Calculated properties

formula & symmetry & theory & remark & bulk modulus [GPa] \\
\hline
CdZnSiO4 & P2/m, no. 10 & SevenNet-0+D3(BJ) (machine-learned potential) & - & 177 \\
ordered Mg0.25Cd0.75Te0.75Se0.25 & R3m, no. 160 & DFT-PBEsol & - & 42 \\
CsLiCdO2 & C2/m, no. 12 & DFT-PBEsol & - & 48 \\
Y3PdAl5 & P-62m & DFT-PBEsol & - & 90 \\
Ba2MnO3 & C2/c & rigid-ion Morse (force field) & not the ground state & 60 \\
Ti2PtSiGe & Pmc21 & PET-MAD-S 1.6 (machine-learned potential) & - & 146 \\
Y6Zn3Si2Ge & C2/m, no. 12 & DFT-PBEsol & - & 75 \\
ordered K2.5Li0.5Sb & R-3m, no. 166 & PET-OMAD-S+D3(BJ) (machine-learned potential) & - & 16 \\
ordered Cu2GeSe0.5S2.5 & P1, no. 1 & SevenNet-0+D3(BJ) (machine-learned potential) & - & 77 \\
Hf6HgBiPb & P-6, no. 174 & PET-OMAD-S (machine-learned potential) & - & 112 \\
Y3PSb2 & Fmmm & DFT (r2SCAN) & - & 70 \\
Rb3Lu2ScPo6 & C2/m, no. 12 & hybrid DFT (HSE06) & - & 27 \\
LaNi2Ga & R-3m & SevenNet-l3i5 (machine-learned potential) & - & 93 \\
Ba4PoI4 & C2/m, no. 12 & PET-MAD-S 1.6 (machine-learned potential) & - & 16 \\
TiPd4 & I4/m, no. 87 & DFT-PBEsol & - & 201 \\
Rb2CaZn2Se4 & C2/m, no. 12 & SevenNet-0 (machine-learned potential) & - & 22 \\
Ba2Se3S & P1 & DFT-PBEsol & - & 37 \\
Sc5Ti3N8 & R-3m, no. 166 & hybrid DFT (HSE06) & - & 251 \\
CdZnSiGeAs4 & I-4 & DFT-PBEsol & - & 67 \\
Sr2BiSbV2O10 & P1 & PET-OMat-S+D3(BJ) (machine-learned potential) & - & 39 \\
La3Al5SnO14 & P321 & MACE-MPA-0 (machine-learned potential) & - & 130 \\
ordered Cu2ZnSiS3Te0.5Se0.5 & Pm, no. 6 & SevenNet-0 (machine-learned potential) & - & 65 \\
Rb5AuO2Te & P4/mmm & DFT (r2SCAN) & - & 22 \\
MgCdZnSe3 & Imm2, no. 44 & DFT-PBEsol & - & 54 \\